| formula | symmetry | method | arithmetic mean of the Voigt and Reuss shear moduli [GPa] | E<sub>Hill</sub> [GPa] | single-crystal elastic constant C11 [GPa] | single-crystal elastic constant C12 [GPa] | single-crystal elastic constant C13 [GPa] | single-crystal elastic constant C33 [GPa] |
|---|---|---|---|---|---|---|---|---|
| Sr<sub>3</sub>YAl<sub>8</sub> | P3m1, No. 156 | PET-OMat-S (machine-learned potential) | 42.21 | 100.6 | 114.9 | 24.61 | 25.51 | 109.0 |